r2SCAN on HSE06 geometries predicts that a vacancy of Ga in beta-Ga2O3 [C2/m] (charge +1, spin 1, on the Ga site with 4 O at a mean 1.84 Å, about C1 symmetry, nucleus: Ga with 6 O at 1.91 to 2.17 Å, 8.55 Å from the atom with the most spin) (remark: a lower, rearranged state exists; the state is in doubt) has a C_Q(⁶⁹Ga) of 24.0 MHz and a Voronoi atomic spin population ρ of -0.001 electrons.

DD-PBE0 on HSE06 geometries predicts that Cd on Ga's site next to Fe on Ga's site in wurtzite GaN [P63mc] (charge -1, spin 5/2, about Cs symmetry, nucleus: Ga with 4 N at 1.94 to 1.95 Å, 3.17 Å from the atom with the most spin, mean of 2 alike, the higher in isotropic coupling's size of 2 such) has a C_Q(⁶⁹Ga) of 1.35 MHz and a Voronoi atomic spin population ρ of 0.009 electrons.

DFT-HSE06 predicts that Ga on Al's site next to Mg on Al's site in α-Al2O3 [R-3c] (charge +1, spin 1, about C1 symmetry, nucleus: Ga with 6 O at 1.90 to 2.06 Å, part of the defect, 4.86 Å from the atom with the most spin) has a C_Q(⁶⁹Ga) of 9.78 MHz, an EFG asymmetry parameter η of 0.43, a Voronoi atomic spin population ρ of 0.001 electrons, a site-projected net spin of s character (PAW sphere) of -0.001 electrons and a d-orbital spin population in the atom's PAW sphere of 0.002 electrons.

DFT-HSE06 gives Ga on Sn's site next to Zn on Sn's site in rutile SnO2 [P42/mnm] (charge -2, spin 1/2, about Cs symmetry, nucleus: Ga with 6 O at 1.93 to 2.09 Å, part of the defect, 2.09 Å from the atom with the most spin) a C_Q(⁶⁹Ga) of -8.30 MHz, an EFG asymmetry parameter η of 0.87, a Voronoi atomic spin population ρ of -0.007 electrons, a site-projected net spin of s character (PAW sphere) of -0.003 electrons, a spin-up minus spin-down p occupation in the atom's PAW sphere of -0.006 electrons and a d-orbital spin population in the atom's PAW sphere of -0.001 electrons.

DFT-HSE06 gives the Rh_Ga defect in InGaZnO4 [P2/m] (Ga and Zn ordered in rows, charge 0, spin 1, about Cs symmetry, nucleus: Ga with 5 O at 1.90 to 2.08 Å, 3.07 Å from the atom with the most spin) a C_Q(⁶⁹Ga) of 9.39 MHz, an EFG asymmetry parameter η of 0.20, a Voronoi atomic spin population ρ of -0.002 electrons, a site-projected net spin of s character (PAW sphere) of -0.001 electrons and a spin-up minus spin-down p occupation in the atom's PAW sphere of -0.001 electrons.